Computed values

MgZrZn2(110) surface (P4/mmm), 8.7-Å-thick slab
functional: HSE
remark: doubtful: it includes the strain energy of another functional's geometry
surface energy: 1.3 J/m2

SrCuGa2Al(100) surface (I-4m2), 10.5-Å-thick slab
functional: r²SCAN
surface energy: 1.1 J/m2

MgAu2Ga(10-10) surface (P6_3/mmc), 7.6-Å-thick slab
functional: r²SCAN
surface energy: 1.2 J/m2

Pd2Sn(10-10) surface (P-62m), 19.2-Å-thick slab
functional: r2SCAN+SOC
remark: doubtful: it includes the strain energy of another functional's geometry
surface energy: 1.3 J/m2

YIr2O6 (P-31m), (11-20) surface, 5.2 Å film
functional: DFT-LDA
remark: not the ground state; doubtful: it includes the strain energy of another functional's geometry
surface energy: 1.7 J/m2

LaNiGe2(001) surface (Pnma), 15.7-Å-thick slab
functional: r²SCAN
surface energy: 1.2 J/m2

CaPtGa2 (Cmcm), (010) surface, 10.1 Å film
functional: SevenNet-0 (machine-learned potential)
surface energy: 0.5 J/m2

D022 WNi3(100) surface, 7.1-Å-thick slab
functional: MEAM (force field)
surface energy: 2.1 J/m2

Mn3Co4Ga(100) surface (I4/mmm), 9.9-Å-thick slab
functional: HSE
remark: doubtful: it includes the strain energy of another functional's geometry
surface energy: 1.2 J/m2

CuAlSTe(010) surface (Cc), 4.0-Å-thick slab
functional: r²SCAN
surface energy: 0.4 J/m2

Ru2ZnO6(001) surface (P4_2/mnm), 9.1-Å-thick slab
functional: MACE-MPA-0 (machine-learned potential)
surface energy: 1.1 J/m2

Mg2PbS3(11-20) surface (P-3m1), 7.6-Å-thick slab
functional: WC
remark: doubtful: it includes the strain energy of another functional's geometry
surface energy: 0.8 J/m2

ordered Mg0.5Zn0.5SiO3(110) surface (C2/c), 12.9-Å-thick slab
functional: r2SCAN+rVV10
surface energy: 1.2 J/m2

VRhSb(110) surface (F-43m), 8.5-Å-thick slab
functional: GGA-PBEsol
surface energy: 1.4 J/m2

TiAu2Zn2(110) surface (Cmcm), 8.2-Å-thick slab
functional: vdW-DF-cx
remark: doubtful: it includes the strain energy of another functional's geometry
surface energy: 2.1 J/m2

ordered Hf0.5Ti0.5NiSi(11-20) surface (R3m), 7.9-Å-thick slab
functional: r²SCAN
surface energy: 2.5 J/m2

CaHgSn (P63mc), (10-10) surface, 16.6 Å film
functional: HSE
remark: doubtful: it includes the strain energy of another functional's geometry
surface energy: 0.9 J/m2

Ni(110) surface (Fm-3m), 7.3-Å-thick slab
functional: DFT-LDA
remark: doubtful: it includes the strain energy of another functional's geometry
surface energy: 3.0 J/m2
measured: Ni (Fm-3m): mean surface energy = 2.28 J/m² (solid-vapor surface)

MgSnGe2O6(001) surface (C2/c), 8.0-Å-thick slab
functional: HSE
surface energy: 0.9 J/m2

BaPdInGa(11-20) surface (R3m), 4.5-Å-thick slab
functional: SevenNet-l3i5 (machine-learned potential)
surface energy: 0.5 J/m2

Rb2NaHgF6 (I4/m), (100) surface, 9.2 Å film
functional: PET-MAD-S 1.6 (machine-learned potential)
surface energy: 0.4 J/m2

Mg3Y4Bi (R-3m), (11-20) surface, 5.3 Å film
functional: r²SCAN
surface energy: 0.9 J/m2

Cr2MoVN4(11-20) surface (P-6m2), 4.1-Å-thick slab
functional: GGA-PBEsol
remark: doubtful
surface energy: 2.9 J/m2

HfNb2WN4(11-20) surface (P-6m2), 7.4-Å-thick slab
functional: HSE
remark: doubtful: it includes the strain energy of another functional's geometry
surface energy: 2.2 J/m2